Q: What does DFT-PBEsol give for ordered NbAs₁.₅P₀.₅ [Cm, monoclinic]?
A: The energy of formation is -0.63 eV per atom.

Q: What does DFT-PBE give for the (010) face of ordered Hf₀.₅Ti₀.₅Si [Pmc2₁, orthorhombic] (5.1 Å thin film)?
A: The density of states within about 0.2 eV of the Fermi level is 1.112 states/eV per atom.

Task: estimate the hybrid DFT (HSE06) result for Al₂As₅Ga₄Sb [P3m1, trigonal].
Answer: calculated widest gap near the Fermi level 0.567 eV and calculated gap between filled and empty levels 0.567 eV

In experiments on FeVO3 (phase not stated), the saturation moment per atom is 0.03 μB (4.2 K, at 11 kG, weak net moment, vibrating coil magnetometer).
Q: What does DFT-PBEsol give for FeVO3 [R3c] (remark: doubtful)?
A: The net moment is 0.60 μB per atom.

Task: estimate the HSE06@PBE result for the (010) surface of BeHgZnTe3 [Cm] (6.4 Å film).
Answer: calculated smallest direct gap 2.298 eV

Q: What does DFT-PBEsol give for the (010) face of ScSi₂Sn₂Sr [Amm2, orthorhombic] (8.5 Å thin film)?
A: The mean distance to the nearest neighbour is 2.831 Å, the distance between the film's outermost nuclei is 6.928 Å and the shortest distance between two atoms is 2.733 Å.

Task: estimate the DFT-PBE result for the (100) face of AlAs₂Ga₂P [I4̄m2, tetragonal] (4.0 Å thin film).
Answer: ionization potential 5.41 eV

Task: estimate the DFT (r2SCAN) result for PdPtSi₂ [Pmc2₁, orthorhombic] (remark: doubtful: it includes the strain energy of another functional's geometry).
Answer: energy of formation -0.60 eV per atom